First-principles data

1. MoSSe2TeW (P3m1): BEEF-vdW volume 23 Å³/atom
2. AsB3P2 (Pmm2), pressurized to 16 GPa: PET-OMat-S (machine-learned potential) volume 11 Å³/atom
3. CdPb2S4Sn (P4mm): PET-OMat-S (machine-learned potential) volume 25 Å³/atom
4. Cu2HfK2S4 (C2/m): r2SCAN volume 21 Å³/atom
5. AlGeP (P3m1): r2SCAN volume 21 Å³/atom
6. Cr8Ir (I4/mmm): r2SCAN volume 12 Å³/atom
7. Cu2GaSc2 (P4/mbm): PBEsol volume 16 Å³/atom
8. AgIr (Pm-3m): PET-OMat-S (machine-learned potential) volume 16 Å³/atom